| compound | space group | system | functional | remark | result |
|---|---|---|---|---|---|
| KMo<sub>3</sub>Se<sub>3</sub> (10-10) surface | P6<sub>3</sub>/m, No. 176 | - | RPBE | on (10−10), C nearest to K, O to K and Se | energy of CO2's fragments side by side in RPBE 2.71 eV |
| CuHf<sub>2</sub>Si<sub>4</sub> (041) surface | Cmcm, No. 63 | - | DFT (PBEsol) | - | surface energy 1.9 J/m² |
| FeB-type PtY | - | - | r2SCAN meta-GGA | - | bulk modulus 111 GPa |
| B<sub>4</sub>La<sub>2</sub>Ni<sub>5</sub> | C2/m, No. 12 | - | r²SCAN+rVV10, with faces that a learned potential relaxed and DFT didn't | - | formation energy of a 5 nm particle, from slabs that a learned potential relaxed and DFT didn't -0.296 eV per atom |
| scheelite SrWO4 | I41/a | carriers: holes | HSE06 with spin-orbit coupling where it matters, at 300 K | - | density-of-states mass of the holes in HSE06 3.76 mₑ |
| CdN<sub>3</sub>O<sub>6</sub>Rb | R3, No. 146 | - | r²SCAN+rVV10 | - | bulk modulus 40 GPa |
| CaSc2O4 | Pnma | (100) surface | the study of adsorption in HSE06 (starting from r²SCAN's structures) | - | adsorption energy of F by HSE06 0.394 eV |
| bismuth disulfide | C2/m, No. 12 | Pb-on-S substitution (PbS) | the study of a defect (r²SCAN+rVV10, against HSE06's band edges) | - | defect's formation energy in mid-gap, under the growth that favours it 2.34 eV |
| As<sub>32</sub>Cd<sub>7</sub>Ge<sub>8</sub>In<sub>16</sub>Re | I-42m, No. 121 | - | r²SCAN+rVV10 | - | bulk modulus 62 GPa |
| Bi<sub>2</sub>OTe<sub>2</sub> | P4/nmm, No. 129 | - | HSE06+D3 | - | theoretical band gap 0.8 eV |
| TiSi2O6 | C2 | - | GW (G₀W₀@r²SCAN) | - | theoretical band gap 7.7 eV |
| Hf<sub>2</sub>N<sub>4</sub>Zr | Cmcm, No. 63 | - | r2SCAN meta-GGA | - | density 9.99 g/cm³; energy above competing phases -5 meV/atom; cohesive energy 7.22 eV/atom |
| Cl<sub>2</sub>HgNO<sub>3</sub>Rb | P6<sub>3</sub>/mmc, No. 194 | - | r²SCAN+rVV10 | - | density-of-states mass of the electrons 1.13 mₑ; density-of-states mass of the holes 38.86 mₑ; electrons' least distance to the next band, among the states near their edge 0.04 eV; electron mass in the lightest direction 1.10 mₑ; electron mass in the heaviest direction 1.27 mₑ; distance from the electrons' edge to the other spin's 0.00 eV |
| Zr2SiAs3 | P-4m2 | (001) surface | the study of adsorption in HSE06 (starting from r²SCAN's structures) | - | adsorption energy of H by HSE06 -0.49 eV |
| tetraarsenic triselenide | Pnma, No. 62 | interstitial H (H<sub>i</sub>) | the study of a defect (r²SCAN+rVV10, against HSE06's band edges) | - | defect's formation energy in mid-gap, under the growth that favours it 1.68 eV |
| PdTe7Se32 | P1 | (-211) surface | r²SCAN+rVV10 | perhaps lowered by a distortion | surface energy 0.2 J/m² |
| Cs<sub>3</sub>N<sub>3</sub>Re | P2<sub>1</sub>/c, No. 14 | - | r2SCAN meta-GGA | - | magnetic moment 0.0 μB per atom |
| SbSiTe3 | R-3 | neutral Te vacancy, Te-rich | r2SCAN meta-GGA | - | formation energy 1.6 eV |
| BaNpO<sub>4</sub> | Pbcm, No. 57 | - | HSE06 hybrid DFT | - | theoretical least direct gap 3.78 eV |
| monoclinic F6KRb2Y | - | - | DD-r²SCANH with spin-orbit coupling | - | excess of the least direct gap over the band gap by DD-r2SCANH 0.05 eV |
| Hf<sub>5</sub>N<sub>4</sub> | P-3m1, No. 164 | - | r2SCAN meta-GGA | - | magnetic moment 0.0 μB per atom |
| OSeSrZn | P6<sub>3</sub>mc, No. 186 | - | r2SCAN meta-GGA | - | bulk modulus 63 GPa |
| NiPt3Si4 | P21/m | (012) surface | r2SCAN meta-GGA | on (012), with the saddle 0.47 eV below the gas | barrier to splitting gaseous H2S in r2SCAN 0.00 eV |
| Sr4BiNbV6O22 | P1 | - | r2SCAN meta-GGA | - | volume 14 Å³ per atom |